[r²SCAN] amorphous InGaZnO₄ quenched at 270 K/ps, O atom (bonded to 1 In, 1 Ga and 1 Zn; 3.44 Å from the defect) at an O vacancy (charge +2; the missing O was bonded to 3 In and 1 Zn; nearest metals In at 1.8 Å, Zn at 2.2 Å, In at 2.4 Å, In at 2.6 Å and Zn at 3.3 Å) (remark: such values missed their lab check; a learned potential made the glass; includes a lasting rearrangement of the glass): quadrupole coupling C_Q of ¹⁷O = 5.16 MHz, field-gradient asymmetry η = 0.73